Simulation summary

[BEEF-vdW] Sn2AsTe [P-3m1], neutral Sn vacancy (next to 6 Te), 36-atom cell: density of states within about 0.4 eV of the Fermi level = 0.453 states/eV per atom
[PBEsol] MgTl2Cl4 [C2/m], (110) surface, 10.8 Å film: electron affinity = 2.64 eV